Simulation summary

half-Heusler YPdBi (space group F-43m), Y vacancy / HSE06 / ε(0/1−) − E$_{v}$: 0.00 eV / E$_{c}$ − ε(0/1−): 0.30 eV / ε(1−/2−) − E$_{v}$: 0.04 eV / E$_{c}$ − ε(1−/2−): 0.27 eV / ε(2−/3−) − E$_{v}$: 0.08 eV / E$_{c}$ − ε(2−/3−): 0.22 eV
2H-AlN, carbon dopant on a nitrogen site (C$_{\mathrm{N}}$), at the chemical potential limit most favorable to the defect / r2SCAN with HSE06 band edges / formation energy E$_{f}$ of the defect with charge +3 for a Fermi level at the top of the valence band: 1.21 eV / formation energy E$_{f}$ of the defect with charge +2 for a Fermi level at the top of the valence band: 1.61 eV / formation energy E$_{f}$ of the defect with charge +1 for a Fermi level at the top of the valence band: 1.31 eV / formation energy E$_{f}$ of the defect with charge 0 for a Fermi level at the top of the valence band: 2.19 eV / formation energy E$_{f}$ of the defect with charge -1 for a Fermi level at the top of the valence band: 4.09 eV